Relaxed structures from a DFT study of Bi on Al's site in Ga7AlAs8 (F-43m)

They can include metastable forms and reference structures, such as a clean host or a free molecule. Learned potentials proposed many of the starting structures, and made any amorphous part.

A periodic cell (Al3As32BiGa28, charge +1, net moment 1 μB), relaxed in DD-RSH-CAM:
64
Lattice="0 11.3396 0 -11.3396 0 0 0 0 11.3396" pbc="T T T"
Al -5.679 0.001 0.004
Al -0.006 5.662 0.005
As -7.093 1.4 1.391
As -1.412 1.422 1.411
As -9.942 4.248 1.387
As -4.247 4.251 1.398
As -7.086 7.092 1.398
As -1.393 7.099 1.392
As -9.919 9.926 1.412
As -4.242 9.949 1.389
Ga -8.51 0.007 2.829
Ga -2.826 0.004 2.824
Ga -11.329 2.828 2.828
Ga -5.639 2.783 2.772
Ga -2.784 5.639 2.781
Ga -8.555 5.696 2.769
Ga -11.333 8.51 2.827
Ga -5.696 8.557 2.78
As -7.231 4.107 4.075
As -4.099 7.239 4.096
As -4.247 1.412 4.246
As -1.4 4.252 4.245
As -9.924 7.088 4.248
As -7.085 9.938 4.247
As -1.391 9.948 4.239
As -9.944 1.394 4.254
Ga -2.773 2.784 5.638
Ga -8.562 8.573 5.641
Ga -5.667 0.006 5.666
Al -0.006 0 5.676
Ga -8.543 2.795 5.685
Ga -11.334 5.671 5.666
Bi -5.679 5.677 5.681
Ga -2.781 8.556 5.693
As -7.086 1.414 7.084
As -1.391 1.4 7.091
As -9.923 4.253 7.084
As -1.4 7.093 7.084
As -4.247 9.937 7.084
As -9.945 9.955 7.091
As -4.078 4.106 7.23
As -7.245 7.273 7.243
Ga -8.507 0.006 8.506
Ga -2.83 0.007 8.508
Ga -11.334 2.833 8.506
Ga -5.688 2.794 8.541
Ga -8.549 5.649 8.547
Ga -11.331 8.51 8.508
Ga -2.772 5.697 8.552
Ga -5.641 8.571 8.559
As -9.923 1.417 9.921
As -4.256 1.394 9.942
As -1.39 4.249 9.94
As -7.086 4.253 9.923
As -9.949 7.084 9.947
As -4.249 7.09 9.923
As -1.414 9.925 9.917
As -7.091 9.953 9.944
Ga 0 -0.001 11.337
Ga -8.508 2.832 11.332
Ga -2.829 2.828 11.327
Ga -5.667 5.671 11.331
Ga -8.511 8.51 11.329
Ga -2.829 8.511 11.333

A periodic cell (Al3As32BiGa28), relaxed in DD-RSH-CAM:
64
Lattice="0 11.3396 0 -11.3396 0 0 0 0 11.3396" pbc="T T T"
Al -0.036 5.655 0.022
Al -5.678 11.301 0.021
As -7.098 1.383 1.358
As -1.42 1.402 1.408
As -9.952 4.237 1.359
As -4.247 4.244 1.378
As -7.092 7.091 1.381
As -1.437 7.077 1.421
As -9.932 9.915 1.407
As -4.258 9.9 1.423
Ga -5.651 2.766 2.73
Ga -8.571 5.685 2.731
Ga -8.519 0.008 2.81
Ga -11.328 2.817 2.812
Ga -2.841 5.636 2.826
Ga -5.698 8.495 2.828
Ga -0.01 8.497 2.824
Ga -2.838 11.326 2.827
As -7.263 4.073 3.95
As -4.249 1.421 4.236
As -1.393 4.244 4.233
As -9.914 7.09 4.236
As -4.237 7.096 4.223
As -7.092 9.944 4.231
As -1.437 9.897 4.245
As -9.972 1.364 4.252
Ga -8.535 2.802 5.61
Ga -2.744 2.765 5.638
Ga -8.569 8.593 5.639
Ga -5.668 0.009 5.655
Ga -11.325 5.668 5.654
Ga -2.842 8.493 5.686
Al -0.037 11.302 5.665
Bi -5.826 5.51 5.815
As -7.073 1.448 7.057
As -1.372 1.383 7.087
As -9.888 4.264 7.059
As -1.392 7.09 7.077
As -4.245 9.943 7.079
As -9.955 9.964 7.085
As -3.963 4.07 7.251
As -7.265 7.372 7.252
Ga -8.49 0.022 8.477
Ga -2.826 0.007 8.507
Ga -11.312 2.845 8.479
Ga -5.626 2.8 8.52
Ga -8.535 5.709 8.523
Ga -11.329 8.51 8.506
Ga -2.746 5.685 8.555
Ga -5.651 8.59 8.556
As -9.915 1.419 9.899
As -1.375 4.239 9.939
As -7.071 4.263 9.876
As -4.248 7.088 9.903
As -1.418 9.917 9.92
As -7.098 9.962 9.94
As -4.265 1.366 9.959
As -9.973 7.069 9.959
Ga -11.334 0.001 11.324
Ga -8.492 2.843 11.296
Ga -2.825 2.817 11.316
Ga -5.669 5.669 11.313
Ga -8.52 8.509 11.314
Ga -2.838 8.499 11.336
